Computed values

Compound & Symmetry & System & Method & Remark & Result \\
\hline
monoclinic gallium oxide & - & calcium replacing gallium adjacent to chlorine replacing oxygen, charge +2, spin 1, on the Ga site with 4 O at a mean 1.84 Å and the O site with 3 Ga at a mean 1.91 Å, about C1 symmetry, nucleus: O with 2 Ga at 1.85 to 1.90 Å and 1 Ca at 2.15 Å, 3.83 Å from the atom with the most spin & r2SCAN on HSE06 geometries & - & ¹⁷O quadrupole coupling constant 7.72 MHz; net spin within the atom's Voronoi cell 0.434 electrons \\
α-alumina & R-3c, No. 167 & fluorine replacing oxygen adjacent to fluorine replacing oxygen, charge -1, spin 1/2, about C1 symmetry, nucleus: O with 3 Al at 1.82 to 1.89 Å, 2.45 Å from the atom with the most spin & r2SCAN on HSE06 geometries & this charge is never the stable one & ¹⁷O quadrupole coupling constant 2.98 MHz; net spin within the atom's Voronoi cell 0.049 electrons \\
orthorhombic hafnium oxide & Pca2_1, No. 29 & fluorine replacing oxygen adjacent to hydrogen in an interstitial position, charge -1, spin 1/2, on the O site with 3 Hf at a mean 2.10 Å, about C1 symmetry, nucleus: O with 4 Hf at 2.10 to 2.24 Å, 3.93 Å from the atom with the most spin & r2SCAN on HSE06 geometries & this charge is never the stable one; the electron may be partly the host's own & ¹⁷O quadrupole coupling constant -1.49 MHz; net spin within the atom's Voronoi cell 0.059 electrons \\
monoclinic ZrO2 & P21/c & Ag on Zr's site, charge 0, spin 1/2, about C1 symmetry, nucleus: O with 2 Zr at 2.08 to 2.12 Å and 1 O at 2.36 Å, with the most spin & r2SCAN on HSE06 geometries & a lower, rearranged state exists & ¹⁷O quadrupole coupling constant -12.1 MHz; net spin within the atom's Voronoi cell 0.730 electrons \\
zircon-type ZrSiO4 & - & missing oxygen atom adjacent to hydrogen in an interstitial position, charge -2, spin 1/2, about C1 symmetry, nucleus: O with 1 Si at 1.72 Å and 2 Zr at 2.11 to 2.23 Å, 3.81 Å from the atom with the most spin & PBEsol on HSE06 geometries & the sign means little, as η is near 1 & ¹⁷O quadrupole coupling constant -2.44 MHz \\
rutile GeO2 & P42/mnm & Co on Ge's site, charge -2, spin 3/2, about D2h symmetry, nucleus: O with 3 Ge at 1.87 to 1.90 Å, 4.46 Å from the atom with the most spin, mean of 8 alike & r2SCAN on HSE06 geometries & - & ¹⁷O quadrupole coupling constant 7.90 MHz; net spin within the atom's Voronoi cell 0.002 electrons \\
alpha-quartz SiO2 & P3221 & Os on Si's site, charge +2, spin 1, about C2 symmetry, nucleus: O with 1 Si at 1.72 Å and 1 Os at 1.77 Å, 1.77 Å from the atom with the most spin, mean of 2 alike & r2SCAN on HSE06 geometries & the ground state is unsure & ¹⁷O quadrupole coupling constant -5.68 MHz; net spin within the atom's Voronoi cell 0.187 electrons \\
cubic yttrium oxide & - & hafnium replacing yttrium adjacent to hydrogen in an interstitial position, charge +1, spin 1/2, on the Y site with 6 O at a mean 2.28 Å, about C1 symmetry, nucleus: O with 4 Y at 2.24 to 2.32 Å and 1 H at 2.55 Å, 2.55 Å from the atom with the most spin & r2SCAN on HSE06 geometries & this charge is never the stable one & ¹⁷O quadrupole coupling constant -1.09 MHz; net spin within the atom's Voronoi cell 0.046 electrons \\
HZO & Pc, No. 7 & tantalum replacing hafnium, polar orthorhombic phase, Hf and Zr in alternate (001) planes, charge -1, spin 1, about C1 symmetry, nucleus: O with 1 Hf at 2.02 Å, 1 Zr at 2.08 Å and 1 Ta at 2.17 Å, 2.17 Å from the atom with the most spin & r2SCAN on HSE06 geometries & - & ¹⁷O quadrupole coupling constant 1.70 MHz; net spin within the atom's Voronoi cell 0.065 electrons \\
hafnon (hafnium silicate) & - & fluorine replacing oxygen adjacent to a missing oxygen atom, charge 0, spin 1/2, about Cs symmetry, nucleus: O with 1 Si at 1.63 Å and 2 Hf at 2.12 to 2.25 Å, 3.03 Å from the atom with the most spin, mean of 2 alike & DD-PBE0 on HSE06 geometries & this charge is never the stable one; the sign means little, as η is near 1 & ¹⁷O quadrupole coupling constant -2.90 MHz \\
wurtzite aluminum nitride & P6_3mc, No. 186 & germanium replacing aluminum adjacent to oxygen replacing nitrogen, charge -1, spin 1/2, about C1 symmetry, nucleus: O with 3 Al at 1.77 to 1.84 Å, part of the defect, 2.59 Å from the atom with the most spin & r2SCAN on HSE06 geometries & this charge is never the stable one & ¹⁷O quadrupole coupling constant 3.88 MHz; net spin within the atom's Voronoi cell 0.023 electrons \\
hexagonal lanthanum oxide & P-3m1, No. 164 & aluminum replacing lanthanum adjacent to an oxygen interstitial, charge +1, spin 1/2, about C1 symmetry, nucleus: O with 1 Al at 1.83 Å and 3 La at 2.49 to 2.58 Å, 2.4 Å from the atom with the most spin & r2SCAN on HSE06 geometries & - & ¹⁷O quadrupole coupling constant -1.51 MHz; net spin within the atom's Voronoi cell 0.137 electrons \\